First-principles data

At the r²SCAN level, the (B_Ga + V_Ga) complex in wurtzite gallium nitride in P6_3mc, No. 186 (charge -1, C1 symmetry, local vibrational mode: the 6th highest of 6 found about its light atoms, mostly of atoms other than the defect's B, in a phonon gap) shows a fractional contribution to the kinetic energy of the mode from one nitrogen atom located 1.59 Å from the defect boron of 0.50, a fraction of the mode's kinetic energy localized on the defect's B atom of 0.09, a fractional contribution to the mode kinetic energy from a Ga atom in the neighbourhood of the defect of 0.07 and a fractional contribution to the kinetic energy of the mode from one nitrogen atom located 1.66 Å from the defect boron of 0.06.
According to r²SCAN, B on Al's site next to C on N's site in wurtzite AlN in P63mc (charge +2, Cs symmetry, local vibrational mode: the highest of 2, shared by the defect's B and C) has a fraction of the mode's kinetic energy localized on the defect's B atom of 0.59, a fraction of the mode's kinetic energy localized on the defect's C atom of 0.35, a fractional contribution to the kinetic energy of the mode from one nitrogen atom located 1.51 Å from the defect boron of 0.02 and a tilt of the defect B atom's oscillation direction away from the c-axis of 64 degrees.
At the r²SCAN level, the (Si_Hf + W_Hf) complex in ordered Hf0.5Zr0.5O2 in Pc, No. 7 (polar orthorhombic phase, Hf and Zr in alternate (001) planes, charge +2, C1 symmetry, local vibrational mode: the highest of 3 found about its light atoms) shows a fractional contribution to the kinetic energy of the mode from one oxygen atom located 1.67 Å from the defect silicon of 0.48, a fraction of the mode's kinetic energy localized on the defect's Si atom of 0.24, a fractional contribution to the kinetic energy of the mode from one oxygen atom located 1.69 Å from the defect silicon of 0.13 and a fractional contribution to the kinetic energy of the mode from one oxygen atom located 1.65 Å from the defect silicon of 0.08.
At the r²SCAN level, C on Ge's site next to Si on Ge's site in diamond-cubic Ge in Fd-3m (at the measured lattice, charge 0, C3v symmetry, local vibrational mode: the 4th highest of 4) shows a fraction of the mode's kinetic energy localized on the defect's Si atom of 0.60, a fraction of the mode's kinetic energy localized on the defect's C atom of 0.09, a fraction of the mode's kinetic energy on a Ge atom 2.47 Å from the defect's Si atom (largest fraction among 3 such atoms) of 0.05, a kinetic energy fraction of the mode localized on the 2nd largest contributor of the 3 Ge neighbors at 2.47 Å from the defect Si of 0.05, a fraction of the mode's kinetic energy on a Ge atom 2.47 Å from the defect's Si atom (3rd largest fraction among 3 such atoms) of 0.05 and a fraction of the mode's kinetic energy on a Ge atom 2.13 Å from the defect's C atom (larger fraction of 2 such atoms) of 0.03.
At the r²SCAN level, the (Al_La + V_La) complex in hexagonal lanthanum oxide in P-3m1, No. 164 (charge -3, C1 but nearly Cs symmetry, local vibrational mode: the highest of 4) shows a fraction of the mode's kinetic energy localized on the defect's Al atom of 0.45, a fractional contribution to the kinetic energy of the mode from one oxygen atom located 1.78 Å from the defect aluminum of 0.27, a fractional contribution to the kinetic energy of the mode from one oxygen atom located 1.79 Å from the defect aluminum of 0.18, a fractional contribution to the kinetic energy of the mode from one oxygen atom located 1.81 Å from the defect aluminum of 0.03 and a tilt of the defect Al atom's oscillation direction away from the c-axis of 46 degrees.
At the r²SCAN level, the (Si_Al + Si_Al) complex in B3 aluminum arsenide (charge 0, Cs symmetry, local vibrational mode: the 5th highest of 6 found about its light atoms, mostly of atoms other than the defect's Si and Si, in a phonon gap) (remark: the defect has a further local mode, which wasn't calculated) shows a fractional contribution to the kinetic energy of the mode from one aluminum atom located 2.92 Å from the defect silicon of 0.51, a mode kinetic energy fraction on the larger contributor of 2 nearby As atoms of 0.15, a fractional contribution to the kinetic energy of the mode from one aluminum atom located 2.96 Å from the defect silicon of 0.09, a fractional contribution to the kinetic energy of the mode from one aluminum atom located 2.98 Å from the defect silicon of 0.03, a modal KE fraction (nearby As, lower value of 2) of 0.03 and a fractional contribution to the kinetic energy of the mode from one arsenic atom located 2.40 Å from the defect silicon of 0.02.
According to r²SCAN, the (Be_In + P_In) complex in cubic indium phosphide in F-43m, No. 216 (charge +1, Cs symmetry, local vibrational mode: the 14th highest of 14 found about its light atoms, in a phonon gap) (remark: further local modes may be missing; the cell may be too small) has a fraction of the mode's kinetic energy localized on the defect's P atom of 0.23, a mode KE fraction on P at 2.27 Å from the defect P (maximum over 2 such atoms) of 0.14, a fraction of the mode's kinetic energy on one P atom 2.29 Å from the defect P atom of 0.10, a mode KE fraction on a P neighbor at 2.27 Å from the defect P (lower value of 2 such neighbors) of 0.08, a fraction of the mode's kinetic energy on one P atom 2.28 Å from the defect P atom of 0.07 and a fraction of the mode's kinetic energy localized on the defect's Be atom of 0.04.
At the r²SCAN level, Sn on In's site next to interstitial H in CuAu-I ordered InGaAs2 in P-4m2 (In and Ga in alternate (001) planes (the real alloy is mostly random), charge 0, Cs symmetry, local vibrational mode: the 2nd highest of 3, a bend or wag of H across its bond to Sn) shows a fraction of the mode's kinetic energy localized on the defect's H atom of 0.99 and a tilt of the defect H atom's oscillation direction away from the c-axis of 31 degrees.
According to r²SCAN, the (Sb_Si + O_i) complex in zinc-blende Si0.5Ge0.5 in F-43m, No. 216 (an ordered alloy, charge -1, Cs symmetry, local vibrational mode: the highest of 8, an asymmetric Si-O-Si stretch) has a fraction of the mode's kinetic energy localized on the defect's O atom of 0.82, a fraction of the mode's kinetic energy on a Si atom 1.75 Å from the defect's O atom (larger fraction of 2 such atoms) of 0.09, a fraction of the mode's kinetic energy on a Si atom 1.75 Å from the defect's O atom (smaller fraction of 2 such atoms) of 0.08 and an angle of the mode eigenvector to a ⟨110⟩ axis at the defect's oxygen atom of 0 degrees.
At the r²SCAN level, the (Al_Ge + Si_Ge) complex in alpha-quartz germanium dioxide in P3_121, No. 152 (charge -1, C1 symmetry, local vibrational mode: the 4th highest of 11, shared by the defect's Al and Si, in a phonon gap) shows a fractional contribution to the kinetic energy of the mode from one oxygen atom located 1.75 Å from the defect aluminum of 0.02 and a tilt of the defect Al atom's oscillation direction away from the c-axis of 66 degrees.
According to r²SCAN, O on As's site next to Si on As's site in zinc-blende GaAs in F-43m (charge 0, Cs symmetry, local vibrational mode: the 6th highest of 6) (remark: may lie within the host's longitudinal optical band) has a fraction of the mode's kinetic energy localized on the defect's O atom of 0.38, a fraction of the mode's kinetic energy on a Ga atom 2.03 Å from the defect's O atom (larger fraction of 2 such atoms) of 0.07, a fraction of the mode's kinetic energy on a Ga atom 2.03 Å from the defect's O atom (smaller fraction of 2 such atoms) of 0.07, a fraction of the mode's kinetic energy on a Ga atom 2.02 Å from the defect's O atom of 0.06 and an angle of the mode eigenvector to a ⟨111⟩ axis at the defect's oxygen atom of 2 degrees.
At the r²SCAN level, the (C_S + C_S) complex in 2H-tungsten disulfide (2H polytype, at the measured lattice, charge -2, D3h symmetry, local vibrational mode: the 3rd highest of 5, shared by the defect's C and C) shows a kinetic energy distribution (KED) fraction for one of the two C atoms in the defect of 0.48, a mode kinetic energy fraction on the second of the defect's two C atoms of 0.48 and an angle of the mode eigenvector to the crystallographic c axis at one of the defect's two carbon atoms of 1 degrees.